| formula | symmetry | case | theory | result |
|---|---|---|---|---|
| ordered Zr<sub>0.5</sub>Ti<sub>0.5</sub>BiBr | - | 2D form | revPBE | DOS within ~0.2 eV of E<sub>F</sub> 0.637 states/eV per atom; spin polarization near the Fermi level 11.41 %; max. atomic spin moment m<sub>s</sub> 0.325 μB |
| WNbS<sub>2</sub>Te<sub>2</sub> | - | 2D form | LDA | calculated band gap E<sub>g</sub> 0.00 eV |
| ordered Hf<sub>0.5</sub>Zr<sub>0.5</sub>O<sub>2</sub> | P-4m2, no. 115 | +3% uniaxial strain along [001] | r2SCAN | electron effective mass m* 1.01 m₀ |
| Mg<sub>2</sub>ZnO<sub>3</sub> | P-3m1, no. 164 | -3% uniaxial strain along [0001], other dimensions held | SevenNet-0 (machine-learned potential) | minimum optical phonon frequency ω<sub>min</sub> at the Γ point (imaginary modes negative) 152.4 1/cm |